| Formula | Space group | Case | Functional | Remark | E_form [eV] |
|---|---|---|---|---|---|
| TiNbAl6 | C2/m | neutral Al vacancy (V(Al)) (next to 8 Al, 1 Nb and 3 Ti), 24-atom cell, from the pure elements | PET-OMat-S (machine-learned potential) | - | 2.27 |
| calcium boride | Pm-3m | neutral Ca vacancy (V(Ca)), 56-atom cell, B-rich | PBE+D2 | doubtful: it includes the strain energy of another functional's geometry | 2.86 |
| dolomite CaMgC2O6 | R-3 | neutral C vacancy, 40-atom cell, from the pure elements | DFT (LDA) | doubtful: it includes the strain energy of another functional's geometry | 10.14 |
| TaWO4 | Cmmm | neutral O vacancy (V(O)) (next to 1 Ta and 2 W), 24-atom cell, from the pure elements | LAK | doubtful: it includes the strain energy of another functional's geometry | 4.12 |
| GaBNSb | P3m1 | neutral Ga vacancy (V(Ga)), 36-atom cell, from the pure elements | PET-OMat-S (machine-learned potential) | - | -0.18 |
| HfZr3O8 | Amm2 | neutral O vacancy (V(O)) (site 3 of 6), 24-atom cell, from the pure elements | DFT-PBEsol | - | 6.21 |
| TaWN2 | P-6m2 | neutral W vacancy, 36-atom cell, from the pure elements | PW91 | doubtful: it includes the strain energy of another functional's geometry | -2.53 |
| Li2IrIn | F-43m | neutral Ir vacancy, 32-atom cell, from the pure elements | DFT-PBEsol | - | 0.24 |